crystal, space group, functional, remark, result
monoclinic Pb₃GeSSe₃, Cm, GLLB-SC, doubtful, hole mass (harmonic mean over directions) 0.211 m_e
NH4At, Imm2, LDA+SOC, -, hole mass (harmonic mean over directions) 0.610 m_e
trigonal Li₂GaO₂F, P-3m1, TASK, doubtful, hole mass (harmonic mean over directions) 1.419 m_e
orthorhombic LaGaSe₂, Pmn2₁, DFT (PBEsol), -, hole mass (harmonic mean over directions) 0.303 m_e; shear modulus (Hill average) 38.05 GPa; Young's modulus (Hill average) 95.11 GPa; Poisson's ratio (Hill average) 0.250; longitudinal speed of sound in a polycrystal 4.235 km/s
Ag2Al2STe3, C2, TASK, -, hole mass (harmonic mean over directions) 0.425 m_e
cubic Sc₂Zr₂O₇, Fd-3m, DFT (r2SCAN), doubtful, hole mass (harmonic mean over directions) 1.134 m_e
tetragonal Ca₃ZnO₄, I4/mmm, TASK, doubtful, hole mass (harmonic mean over directions) 1.460 m_e
rhombohedral CsFeF₆, R-3m, DFT (PBEsol), doubtful, hole mass (harmonic mean over directions) 5.454 m_e
monoclinic Y₂AlInO₆, P2₁/c, DFT (r2SCAN), doubtful, hole mass (harmonic mean over directions) 2.537 m_e
In5GaAs2P2Sb2, C2, HISS, -, hole mass (harmonic mean over directions) 0.129 m_e; energy of mixing from In5GaP4Sb2 and In5GaAs4Sb2 in the C222 structure 0.506 meV/atom
trigonal HfSnPtS₆, P3m1, r²SCAN+rVV10, -, hole mass (harmonic mean over directions) 1.384 m_e
Mg3HgS4, P-43m, GLLB-SC, -, hole mass (harmonic mean over directions) 0.642 m_e
monoclinic AgGaSO₅, C2/c, r²SCAN-L, -, hole mass (harmonic mean over directions) 3.601 m_e
Mg3NBi, Pm-3m, vdW-DF-cx, -, hole mass (harmonic mean over directions) 0.130 m_e
MgCd4Te5, R3m, DFT (r2SCAN), -, hole mass (harmonic mean over directions) 0.272 m_e
BaSrHfS4, P21/m, EV93, doubtful, hole mass (harmonic mean over directions) 1.630 m_e
trigonal Li₂ThBr₆, P-31m, SCAN, doubtful, hole mass (harmonic mean over directions) 1.346 m_e
monoclinic KRbNa₂ZrS₃Se, Cm, vdW-DF3-opt1, doubtful, hole mass (harmonic mean over directions) 3.921 m_e
tetragonal Li₂LaInO₄, I-42m, DFT (r2SCAN), -, hole mass (harmonic mean over directions) 2.929 m_e
CsAgC2, P4/mmm, DFT (PBEsol), doubtful, hole mass (harmonic mean over directions) 0.825 m_e
NiGeO3, R-3, DFT (PBEsol), doubtful, hole mass (harmonic mean over directions) 5.072 m_e
rhombohedral HgMg₃S₂Te₂, R3m, r²SCAN+rVV10, -, hole mass (harmonic mean over directions) 0.266 m_e
BeCdGeS2O2, C2, r²SCAN+D3(BJ), -, hole mass (harmonic mean over directions) 0.736 m_e
MgSeO4, Pmn21, DFT (r2SCAN), -, hole mass (harmonic mean over directions) 2.399 m_e; energy relative to the Cmcm structure 37.64 meV/atom
triclinic ZnGa₂Se₃Te, P1, DFT (r2SCAN), -, hole mass (harmonic mean over directions) 0.311 m_e; highest zone-centre vibration of the computed cell 243.5 cm⁻¹
Sc4In2GaN7, R3m, DFT (r2SCAN), -, hole mass (harmonic mean over directions) 0.478 m_e
monoclinic BeZn₃SeTe₃, Cm, DFT (r2SCAN), -, hole mass (harmonic mean over directions) 0.352 m_e
RbKAu2SeS, Amm2, rev-vdW-DF2, -, hole mass (harmonic mean over directions) 0.817 m_e
wolframite-type magnesium molybdate, -, MS1, doubtful, hole mass (harmonic mean over directions) 2.889 m_e
tetragonal Cd₂SiGeN₄, I-4, vdW-DF3-opt1, -, hole mass (harmonic mean over directions) 1.067 m_e; highest zone-centre vibration of the computed cell 825.0 cm⁻¹; energy of mixing from CdGeN2 and CdSiN2 in the I-42d structure 4.230 meV/atom
trigonal HfZrTi₂S₈, P3m1, rVV10, doubtful: the gap is so narrow that the bands may be inverted, hole mass (harmonic mean over directions) 0.663 m_e
tetragonal In₂Ga₂AlN₅, I-4m2, DFT (r2SCAN), -, hole mass (harmonic mean over directions) 0.327 m_e